DFT results

Q: What does DFT (r2SCAN) give for Pb2PdF6 [Cmce]?
A: The energy above hull (E_hull) is 0.0 meV per atom, the cohesive energy of the solid is 3.85 eV per atom, the D_calc is 7.21 g cm⁻³ and the formation energy with SOC is -2.099 eV per atom.

Q: What does DFT (r2SCAN) give for In₂K₂Rb₄O₅ [#12]?
A: The energy above hull (E_hull) is 8 meV per atom, the cohesive energy of the solid is 3.22 eV per atom and the D_calc is 4.25 g cm⁻³.